Simulation summary

Crystal  Symmetry  Case  Method  Remark  E$_{f}$ [eV per atom]  expt.
Pt$_{2}$Cu$_{4}$Al$_{9}$  P$\bar{3}$m1, #164  -  r²SCAN  -  -0.51  -
CaAgAsS4  I-4  I-4 order with 78% unlike pairs  PET-MAD-S 1.6 (machine-learned potential)  -  -0.75  -
Cu2SnS2Te  Imm2  -  GGA-PBEsol  -  -0.26  -
K$_{2}$Al$_{2}$O$_{2}$TeS  Pmm2, #25  -  r2SCAN+rVV10  doubtful: it includes the strain energy of another functional's geometry  -1.67  -
ScB$_{2}$N$_{3}$  P6$_{3}$/m, #176  -  DFT-LDA  doubtful: it includes the strain energy of another functional's geometry  -1.36  -
GeBi$_{2}$Te$_{4}$  I$\bar{4}$m2, #119  -  PET-OMAD-S (machine-learned potential)  -  -0.05  GeBi2Te4 (R-3m): formation enthalpy = -0.169 eV/atom
MgGeS2  P4/mmm  -  HSE  -  -0.82  -
YScRh$_{2}$Te$_{2}$  P$\bar{4}$m2, #115  -  MS2  -  -1.13  -
V$_{2}$N  P4$_{2}$/mnm, #136  -  GGA-PBEsol  -  -1.04  V2N (P-31m): formation enthalpy = -264.5 kJ/mol (298 K)
TiZnIn  P6$_{3}$/mmc, #194  -  HSE  -  -0.12  -
NaTbO2  Imma  -  r²SCAN  doubtful: it includes the strain energy of another functional's geometry  -3.00  -
full-Heusler YPd$_{2}$Sb  -  -  GGA-PBEsol  -  -0.87  -
Y$_{2}$Mn$_{2}$Ga$_{2}$Si  C2/m, #12  -  HSE  doubtful: it includes the strain energy of another functional's geometry  0.19  -
Pb$_{2}$CdSnTe$_{4}$  P2/m, #10  -  SevenNet-l3i5 (machine-learned potential)  -  -0.35  -
CuCd2AlTe4  I-42m  -  DFT-LDA  -  -0.32  -
Mn$_{3}$Al$_{2}$Si  Cmmm, #65  -  HSE  doubtful: it includes the strain energy of another functional's geometry  0.08  -
TaTiVMo$_{5}$  I4mm, #107  -  PET-OMat-S (machine-learned potential)  -  -0.10  -
Au$_{5}$Cd$_{4}$  I4/mmm, #139  -  r²SCAN  -  -0.14  -
Sr$_{4}$Au$_{3}$Sn  Pmm2, #25  -  PET-OMat-S (machine-learned potential)  -  -0.72  -
TaNbWMo  P4$_{2}$22, #93  -  DFT-LDA  doubtful: it includes the strain energy of another functional's geometry  -0.11  -
BeCdZnSe$_{3}$  Imm2, #44  -  PET-OMAD-S (machine-learned potential)  -  -0.64  -
RuMn2Al3  P4/mmm  -  r²SCAN  doubtful  -0.47  -
Ag3PSe4  Pmn21  -  PET-MAD-S 1.6 (machine-learned potential)  -  -0.17  -
perovskite MgGeO3  Pnma  -  rev-vdW-DF2  -  -2.26  MgGeO3 (phase not stated): formation enthalpy = -2.5046 eV/atom (298 K)
Al$_{3}$N$_{2}$P  Cmc2$_{1}$, #36  -  SCAN+rVV10  doubtful: it includes the strain energy of another functional's geometry  -1.26  -
MnFeHfGe$_{2}$  I$\bar{4}$m2, #119  -  PET-OMat-S (machine-learned potential)  -  -0.31  -
Fe5Ga7  I4mm  -  GGA-PBEsol  -  -0.08  -
Ga$_{2}$Al$_{3}$NAs$_{4}$  R3m, #160  -  DFT-LDA  doubtful: it includes the strain energy of another functional's geometry  -0.45  -
ScPdNiGa  F-43m  -  HSE  doubtful: it includes the strain energy of another functional's geometry  -0.80  -
Cd$_{2}$SnPbP$_{3}$As  P1, #1  -  MACE-MPA-0 (machine-learned potential)  -  0.00  -
double perovskite Ba$_{2}$ZnWO$_{6}$  -  -  GGA-PBEsol  -  -2.57  -
NbPt$_{2}$  Fd$\bar{3}$m, #227  -  r²SCAN  -  -0.32  -